Simulation summary

Within GGA-PBEsol, Ga4PAsSb2 (Pmm2) is found to have a volume per atom of 24.8 Å³ per atom.

Within PET-MAD-S 1.6 (machine-learned potential), Ra3SrSe4 (Cmmm) is found to have a bulk modulus B$_0$ of 32 GPa.

Within r²SCAN, Ba2P2O7 (C2/m) (on the lattice of Sr2P2O7) is found to have a lowest optical-branch frequency at the BZ center (negative for an imaginary mode) of -103.8 cm-1, an average ε$_∞$ of 2.851 and a static refractive index n(0) averaged over directions of 1.688.

tetragonal ordered Mg$_{0.5}$Cd$_{0.5}$SnBi$_2$ (I$\bar{4}$, tetragonal) was studied in GGA-PBEsol, where its volume per atom equals 37.4 Å³ per atom.

trigonal Na$_2$RhO$_2$F (P$\bar{3}$m1, trigonal) was studied in WC (remark: doubtful: it includes the strain energy of another functional's geometry), where its ΔE$_f$ equals -1.65 eV/atom.

Within DFT-LDA, rhombohedral dihafnium nitride (R$\bar{3}$m, rhombohedral) is found to have a calculated bandgap energy of 0.00 eV.

Within GGA-PBEsol, Rh3Zn2Sb (P-3m1) is found to have an elastic tensor component C$_{33}$ of 306.4 GPa, an elastic tensor component C$_{44}$ of 38.74 GPa, a polarization-averaged intraband plasma energy of 4.484 eV, an ab-plane unscreened plasma frequency of 4.379 eV, a Drude ħω_p (c-axis component) of 4.687 eV and a product of resistivity and electron mean free path, averaged over directions of 14.32 10⁻¹⁶ Ω m².

TiRuFeGe (F-43m) (+3% uniaxial strain along [001], other dimensions held) was studied in r²SCAN, where its lowest optical-branch frequency at the BZ center (negative for an imaginary mode) equals 203.1 cm-1.

orthorhombic Ca$_2$IrCuN$_2$ (Pmmm, orthorhombic) was studied in optB88-vdW, where its ΔE$_f$ equals -0.92 eV/atom.

Within GGA-PBEsol, half-Heusler ZrIrSb is found to have a volume per atom of 20.7 Å³ per atom.

tetragonal HfMo$_3$ (P4/mmm, tetragonal) was studied in r²SCAN, where its phonon contribution to the basal-plane electrical resistivity at room temperature equals 6.900 uOhm cm, its phonon-limited electrical resistivity ρ$_c$ at room temperature equals 7.019 uOhm cm, its electron-phonon coupling constant λ equals 0.367 and its average distance an electron travels between collisions at room temperature equals 10.96 nm.

monoclinic SrZn$_2$F$_6$ (C2/m, monoclinic) was studied in HSE, where its calculated E$_g$^dir equals 7.281 eV.

Within r²SCAN, orthorhombic sodium metaborate (Cmc2$_1$, orthorhombic) (+3% strain along [010], no Poisson relaxation) is found to have a lowest optical-branch frequency at the BZ center (negative for an imaginary mode) of 70.41 cm-1.

Sr4N2HCl (R-3m) was studied in optPBE-vdW, where its volume per atom equals 21.7 Å³ per atom.

Within PBEsol+DMFT, Co2HfSi2 (I4/mmm) is found to have a largest local d moment surviving at long times in the paramagnet of 0.122 Bohr magnetons, a largest instantaneous d-shell magnetic moment of 1.347 Bohr magnetons and an effective mass enhancement of 1.235.

Within r²SCAN, cubic lutetium pyrosilicate (Fd$\bar{3}$m, cubic) is found to have a static k value of 17.2.

cubic TaIrGe (F$\bar{4}$3m, cubic) ((110) plane strained biaxially by +2.4%) was studied in GGA-PBEsol, where its volume per atom equals 18.1 Å³ per atom.

Within optPBE-vdW, trigonal SrMg$_2$H$_6$ (P$\bar{3}$1m, trigonal) (remark: doubtful) is found to have a directional harmonic mean hole mass ⟨1/m$_h$*⟩⁻¹ of 0.980 mₑ.

Within WC, orthorhombic La$_2$Cu$_2$Sn (Cmmm, orthorhombic) is found to have an electronic density of states near the Fermi level (within about 0.2 eV) of 0.798 states/eV per atom.

When Cs2TiI6 (Fm-3m) is measured, the band gap is 1.02 eV. Within GGA-PBEsol, cubic cesium titanium iodide (Fm$\bar{3}$m, cubic) is found to have a calculated bandgap energy of 0.74 eV.

Within r²SCAN, Ge3Sn5 (R3m) is found to have an electronic density of states near the Fermi level (within about 0.2 eV) of 0.112 states/eV per atom.

cubic ordered Mg$_{0.75}$Zn$_{0.25}$O (Pm$\bar{3}$m, cubic) (-1.5% [111] uniaxial strain) was studied in GW (G0W0@r2SCAN), where its calculated bandgap energy equals 4.97 eV.

Within SevenNet-0 (machine-learned potential), TiNiGe (P-6m2) is found to have an isotropic shear modulus μ (Hill approximation) of 73.76 GPa, a polycrystalline Young's modulus (Hill) of 195.3 GPa, an elastic tensor component C$_{11}$ of 299.0 GPa, an elastic tensor component C$_{12}$ of 170.0 GPa, an elastic tensor component C$_{13}$ of 127.2 GPa and an elastic tensor component C$_{33}$ of 241.6 GPa.

Within GGA-PBEsol, triclinic ordered NaAuBaTe$_{0.5}$Se$_{1.5}$ (P1, triclinic) is found to have a volume per atom of 30.3 Å³ per atom.

As measured, unstrained AlAs (sphalerite, F-43m) has a thermal conductivity of 84 W/(m K) (300 K). As measured, unstrained AlAs (zincblende, F-43m) has a thermal conductivity of 0.91 W/(cm K) (300 K) and a thermal conductivity of 0.8 W/(cm K). Within r²SCAN, tetragonal aluminum arsenide (P4$_2$/mnm, tetragonal) (-1.2% [110] uniaxial strain) is found to have a lowest optical-branch frequency at the BZ center (negative for an imaginary mode) of 18.35 cm-1, an orientation-averaged phonon thermal conductivity at room temperature of 33.06 W m-1 K-1, an in-plane (⊥ c) lattice thermal conductivity at room temperature of 27.96 W m-1 K-1, a lattice contribution to the c-axis thermal conductivity at room temperature of 43.25 W m-1 K-1 and a Tr(κ$_L$)/3 at room temperature with zero isotopic mass variance of 33.06 W m-1 K-1.

orthorhombic Rb$_2$PdF$_2$I$_2$ (Pmm2, orthorhombic) was studied in TM, where its calculated E$_g$^dir equals 0.832 eV.

rhombohedral ordered Ba$_3$Mg$_{0.5}$Zn$_{0.5}$O$_4$ (R32, rhombohedral) was studied in DFT-LDA, where its conduction-band effective mass equals 0.56 mₑ.

Within rVV10+SOC, trigonal MgTlBiCl$_6$ (P312, trigonal) (remark: doubtful: it relaxed to a cell whose proportions differ from the given one's by over 8%) is found to have a calculated bandgap energy of 2.28 eV.

Within HSE, orthorhombic Ta$_4$Pd$_5$Au (Cmmm, orthorhombic) is found to have an electronic density of states near the Fermi level (within about 0.2 eV) of 0.477 states/eV per atom.

rhombohedral CsNdO$_2$ (R$\bar{3}$m, rhombohedral) was studied in r²SCAN, where its calculated bandgap energy equals 1.41 eV.

tetragonal LuScCu$_2$O$_2$Te$_2$ (P4mm, tetragonal) was studied in r²SCAN (remark: without LO-TO splitting), where its highest optical phonon frequency at Γ equals 519 cm-1.

Within rVV10, orthorhombic YInS$_3$ (Cmc2$_1$, orthorhombic) (using the ScInS$_3$ cell parameters) is found to have a calculated bandgap energy of 1.66 eV.